Computed values

monolayer AlInSSe2 in the α-In2Se3 structure (bottom to top: Se-Al-S-In-Se), reversed polarity (4-fold metal at top), cell clamped to the polar one (4-fold metal at bottom) by LDA (remark: not checked against measurements) -> E − E_polar 164.70 meV per 5-atom cell, electrostatic potential offset of the upper vacuum from the lower vacuum 1.673 V
single quintuple layer of In2Se2Te in the α-In2Se3 type with Se-In-Se-In-Te atomic sheets from the bottom, energy zero: polar form, fourfold metal down, structure: polarization reversed, lattice relaxed for this structure by r²SCAN+rVV10 (remark: not checked against measurements; rough, as the gap is nearly or fully closed) -> E − E_polar -2.03 meV per 5-atom cell
Ga2Se2Te quintuple layer of α-In2Se3 type (Se-Ga-Te-Ga-Se from the top), in a form with both metals fourfold, on the polar form's lattice by r²SCAN+rVV10 (remark: not checked against measurements; rough, as the gap is nearly or fully closed; the gap closes away from the polar form, so it's sensitive to the k-mesh; the polar form is unstable) -> E − E_polar -83.94 meV per 5-atom cell
an α-In2Se3-type monolayer of AlGaSe3 (Se-Al-Se-Ga-Se from the bottom), the polar form is the one with its fourfold metal below, in a form with sixfold metals and the middle anion off-centre, on its own relaxed lattice by r²SCAN+rVV10 (remark: not checked against measurements) -> E − E_polar -5.69 meV per 5-atom cell
Ga2SSe2 quintuple layer of α-In2Se3 type (Se-Ga-S-Ga-Se from the top), AbCaB stacking (octahedral metals, centred middle anion), cell fixed to the polar form by r²SCAN+rVV10 (remark: not checked against measurements) -> E − E_polar 609.25 meV per 5-atom cell
Al2S2Se quintuple layer of α-In2Se3 type (S-Al-Se-Al-S from the top), in a form with sixfold metals and the middle anion off-centre, on the polar form's lattice by r²SCAN+rVV10 (remark: not checked against measurements) -> E − E_polar 47.21 meV per 5-atom cell
α-In2Se3 monolayer, at -2% biaxial strain, in a form with sixfold metals and the middle anion off-centre, on the polar form's lattice by r²SCAN+rVV10 (remark: not checked against measurements) -> E − E_polar -39.63 meV per 5-atom cell
In2SSe2 quintuple layer of α-In2Se3 type (Se-In-S-In-Se from the top), in a form with sixfold metals and the middle anion off-centre, on the polar form's lattice by PBEsol (remark: not checked against measurements) -> E − E_polar 55.13 meV per 5-atom cell